DFT results

Mg1 Pb2 S4 Sn1 [#10] by r2SCAN+rVV10 → volume 24 Å³/atom
Ag2 Rh1 Ti1 [#139] by r2SCAN meta-GGA → volume 16 Å³/atom
O7 Sr2 V2 [#12] by PET-MAD-S 1.6 (machine-learned potential) → shear modulus (Hill average) 24.35 GPa, Young's modulus (Hill average) 65.02 GPa, Poisson's ratio (Hill average) 0.335, longitudinal speed of sound in a polycrystal 5.240 km/s, transverse speed of sound in a polycrystal 2.611 km/s, elastic Debye temperature 343.0 K
Co5Ni [P4/mmm] by r2SCAN meta-GGA → density of states within about 0.2 eV of the Fermi level 0.755 states/eV per atom, spin polarisation near the Fermi level -65.46 %, shear modulus (Hill average) 105.7 GPa, Young's modulus (Hill average) 271.4 GPa, elastic constant C11 399.9 GPa, elastic constant C12 62.80 GPa
Pt3 Y1 Zr2 [#123] by rev-vdW-DF2 → density of states within about 0.4 eV of the Fermi level 0.843 states/eV per atom
Ca1 Co2 Si2 [#139], +2% uniaxial strain along [110] by BEEF-vdW → volume 15 Å³/atom
K1 Na2 Sb1 [#225], -0.8% biaxial strain in the (001) plane by GW (G0W0 from PBE) → theoretical band gap 1.6 eV [measured: K1 Na2 Sb1 (cubic, Fm-3m): band gap 1.0 eV (p-type photocathode)]
L12 Pt₃In [#221], +0.8% biaxial strain in the (111) plane by HSE06 hybrid DFT → theoretical band gap 0.0 eV [measured: unstrained Pt3In (Cu3Au type, Pm-3m): band gap 0 eV (a metal, no gap)]
Au1 Ga1 Ti1 [#216], on the lattice of HfAuGa by PBEsol+DMFT → largest lasting moment of a d shell in the paramagnet 0.000 μB, largest instantaneous moment of a d shell 1.638 μB
Cu2 S3 Sn1 [#44] by LDA+SOC → density of states within about 0.2 eV of the Fermi level 0.072 states/eV per atom
F2 Lu2 Pb1 [#166] by HSE06+D3(BJ) → volume 19 Å³/atom
Al4 As1 P3 [#115] by r2SCAN meta-GGA → formation energy -0.7 eV/atom
Al2 La2 S1 Se3 [#8] by HSE06 hybrid DFT → highest zone-centre vibration of the computed cell 343.4 cm⁻¹, energy of mixing from LaAlSe2 and LaAlS2 in the Pm structure 15.32 meV/atom
Bi1 Cu3 Te4 [#139] by PET-OMat-S (machine-learned potential) → elastic constant C44 12.58 GPa, Poisson's ratio (Hill average) 0.344, longitudinal speed of sound in a polycrystal 3.429 km/s, transverse speed of sound in a polycrystal 1.672 km/s, elastic Debye temperature 192.3 K
Cu2 Sr1 Te2 [#164] by SevenNet-l3i5 (machine-learned potential) → formation energy -0.7 eV/atom
Cu3 Ge2 Ir4 [#164] by r2SCAN meta-GGA → density 15.38 g/cm³, mean distance to the nearest neighbour 2.503 Å, lattice constant a 4.163 Å, lattice constant c 7.948 Å, mean distance from the Ir site to its 14 nearest neighbours 2.755 Å